Simulation summary

According to rev-vdW-DF2, one Al atom filling a single W vacancy 3.1 Å beneath the Si-terminated (112) facet of tetragonal-phase WSi2 has a vertical position of Al above the clean surface's outermost atoms of -3.17 Å, a Δr(Al) relative to the lattice site of 0.04 Å, a d_min(Al–Si) of 2.60 Å, a d_min(Al–W) of 3.14 Å, an AIM atomic charge q_Al of 1.63 e and a maximal displacement magnitude among host atoms of 0.22 Å.

According to DFT (r2SCAN), interstitial H in amorphous In-Ga-Zn oxide (In:Ga:Zn = 3:2:1) (charge -1, as a hydroxyl whose O is bonded to Zn at 2.00 Å, In at 2.26 Å, In at 2.34 Å, with the next O 1.83 Å from H) (remark: a learned potential made the glass; this method's wavenumbers just missed their lab check) has a harmonic wavenumber of the O–H stretching mode of 3443 cm⁻¹, an O-H bond length of 0.980 Å and a QTAIM charge of H of 0.59 e.

According to r²SCAN-D4//ωB97X-D3(BJ), the gas-phase dissociative electron attachment e⁻ + GeMe3(acac) → GeMe2(acac) + CH3⁻ (acac: acetylacetonato) (remark: not checked against measurements) has a thermodynamic energy threshold E_thr at 0 K of 2.28 eV.

At the DFT (r2SCAN) level, a free-standing (110) slab, 0.67 nm thick, of wolfram in Im-3m (3 atomic planes, ordered array of 7 Cl adatoms per nm² on the upper surface) (remark: not checked against measurements; the adsorbed atoms are so close that they probably repel and overlap) shows a [E(slab + n Cl) − E(slab) − (n/2) E(Cl2)]/n without ZPE of -2.66 eV.

According to DFT (r2SCAN), Si-site Cd in β-trisilicon tetranitride (lowest formation energy configuration for each q) (remark: not checked against measurements) has a minimum principal component of the elastic dipole tensor, charge state -2, Fermi level at the valence band maximum (positive for expansion) of 19.7 eV, an elastic dipole P_mid (intermediate eigenvalue, positive for outward expansion of the crystal), charge -2, EF = VBM of 28.6 eV and a P_max(q = -2, EF = E_VBM), largest eigenvalue of the elastic dipole tensor (positive = expansion) of 29.2 eV.

At the HSE06 on r²SCAN geometries level, an O atom (bonded to 1 In, 1 Ga and 1 Zn; 3.80 Å from the defect) at interstitial H (charge -1; as a hydroxyl; nearest metals Zn at 2.5 Å, Zn at 2.6 Å, Ga at 2.7 Å, Zn at 2.8 Å and Ga at 3.2 Å) in amorphous InGaZnO4 (cooled at 3 K/ps) (remark: such values missed their lab check; a learned potential made the glass; metals trap two of the electrons, and in HSE06 such forms are almost never as stable as charge +1; includes a lasting rearrangement of the glass) shows a ¹⁷O quadrupolar coupling constant C_Q of 4.67 MHz.

At the DFT (r2SCAN) level, antipolar orthorhombic (Pbca) HfO2 with Be on 9.38% of the cation sites and compensating vacancies on 4.69% of the O sites (stress-free, one quasi-random Hf29Be3O61 cell) (remark: not checked against measurements; the polar phase is strongly distorted; a more distorted form of the stress-free polar phase is lower) shows a ΔE relative to the polar Pca2_1 phase of -10.5 meV per formula unit.

At the r²SCAN+rVV10//rev-vdW-DF2 level, Rh(C2H4)Cp adsorbed on Al/Rh-terminated RhAl(110) (remark: the same calculation in rev-vdW-DF2 missed its lab check) shows a formation energy referenced to solid Rh and gas-phase CH4 and H2 of 7.49 eV.